First-principles data

r²SCAN run on MgNa2B4N4H20 [No. 88] finished: E_f = -0.42 eV/atom